Calculated properties

[a mean-field microkinetic model on optB88-vdW//rev-vdW-DF2 (worse than guessing on published processes)] thermal ALD of Al3Ti on Al-terminated Al3Ti(110) from TiI4, then AlH3(N(CH3)3), doses: 10 Pa for 2 s then 100 Pa for 10 s, with 5 s purges (remark: this model missed its lab check; some by-products' volatility is assumed; saturation is unsure, as dense layers rebuild the surface; the cycles deposit an excess of the co-reactant's metal; the co-reactant alone keeps depositing its own metal): net Ti gain per ALD cycle at a substrate temperature of 100 °C = 0.029 atoms/nm²